Computed values

Crystal & Symmetry & Case & Theory & Remark & Result \\
\hline
gaseous Ca(allyl)2 & - & name: bis(allyl)calcium & B2GP-PLYP-D3(BJ)//ωB97X-D3(BJ) & not checked against measurements & vertical ionization energy 7.30 eV; adiabatic ionization energy 6.78 eV; adiabatic electron affinity 0.31 eV; anion vertical detachment energy 0.60 eV \\
the gas-phase ligand exchange SnCl2 + BH3 → SnHCl + BH2Cl & - & - & collision-limit rate theory on PBE0-D3(BJ)//ωB97X-D3(BJ) & not checked against measurements; no saddle was found, and the real rate may be far lower & log10 of an upper bound on the rate constant in cm³ molecule⁻¹ s⁻¹ (100 °C, high-pressure limit) -15.3; log10 of an upper bound on the rate constant in cm³ molecule⁻¹ s⁻¹ (200 °C, high-pressure limit) -13.8; log10 of an upper bound on the rate constant in cm³ molecule⁻¹ s⁻¹ (300 °C, high-pressure limit) -12.9; log10 of an upper bound on the rate constant in cm³ molecule⁻¹ s⁻¹ (400 °C, high-pressure limit) -12.2 \\
reaction HF + SiHF2(GeH3) → SiF3(GeH3) + H2 in aqueous solution & - & undissociated molecules at 1 mol/L in pure water, no explicit solvent & LC-ωPBE-D3(BJ)/SMD//B3LYP-D4 & checked against only a few measurements; the continuum hydrates HF too weakly & Gibbs energy of reaction at 25 °C -115.3 kJ/mol \\
RuSi & Pm-3m, no. 221 & one H atom captured by the Ru monovacancy, H next to 1 Ru and 4 Si & r²SCAN & - & vibrational energy ħω of H in the fixed host (lowest of three modes) 82 meV; vibrational energy ħω of H in the fixed host (middle of three modes) 82 meV; vibrational energy ħω of H in the fixed host (highest of three modes) 230 meV \\
Y-doped, O-deficient tetragonal ZrO2 (P42/nmc) with Y on 6.25% of cation sites and compensating vacancies on 1.56% of O sites & - & clamped to the polar phase's (001) plane at 0% biaxial strain, in its own lowest orientation, one quasi-random Zr30Y2O63 cell & r²SCAN & the same calculation in r2SCAN+rVV10 missed its lab check & energy relative to the polar Pca21 film 12.5 meV per formula unit \\
gaseous B(NH2)⁺ & - & doublet, cation of: amidoboron & ωB97X-D3(BJ) & - & Hirshfeld charge on the B atom 0.67 e; Hirshfeld charge on the amido ligand 0.33 e; Hirshfeld spin population on the B atom 0.96; Hirshfeld spin population on the amido ligand 0.04 \\
single Ga adatom on suspended monolayer 1H (trigonal prismatic) MoS2 with one Mo site occupied by Nb & - & - & rev-vdW-DF2 on r2SCAN+rVV10 geometries & the same calculation in r2SCAN+rVV10 missed its lab check & binding energy (at its deepest site, against the free atom, positive if bound) 3.25 eV; energy relative to the free atom (at the transition state for passing through) 3.16 eV; energy relative to an adatom on the pristine sheet (at its deepest site) -1.94 eV; energy relative to an adatom on the pristine sheet (at the transition state for passing through) 4.48 eV \\
SiI4 on the 0.25 ML hcp-O (2×2) precovered Ru(0001) surface & - & coverage 0.99 per nm², reacted: split into SiI (on O and Ru) and 3 × I (on Ru), 3 I-Si bonds opened & rev-vdW-DF2 & not checked against measurements; other products may be lower & reactive adsorption energy from the gas (negative if exothermic) -5.60 eV \\
S at the coherent interface of Cu(111) with two sheets of h-BN & - & one solute atom per 0.66 nm², matched at 1:1 surface cells, rotated by 0°, BN strained by 0.7% and 0.7% & r2SCAN+rVV10 & not checked against measurements; an idealized interface, with no sites tried inside the BN & free-surface segregation energy from a substitutional site in bulk Cu (negative if bound) (solute on the Cu fracture surface) -2.19 eV \\
hydroxylated rutile SnO2(110), with 4.7 terminal OH and 4.7 bridging OH per nm², after replacing 9.3 OH per nm² by Cl & - & reaction OH(surface) + 1/2 Cl2(g) → Cl(surface) + 1/2 O2(g) + 1/2 H2(g), 1.29 nm² cell & RPBE//r2SCAN+rVV10 & not checked against measurements; sensitive to the slab's thickness & mean reaction energy (from zero up to this coverage) 1.58 eV \\
the reaction CNH2* → NH2* + C* on Si-terminated hexagonal MoSi2(10-11) & - & - & RPBE//rev-vdW-DF2 & - & activation barrier from the adsorbed reactant 1.45 eV \\
Ni(CH2CHCH2)2/NiAl(110) with mixed Al/Ni termination & - & - & rev-vdW-DF2 & this method missed its lab check & adsorption energy (negative if bound) -0.97 eV; formation energy (against Ni(s), CH4(g) and H2(g)) 6.35 eV \\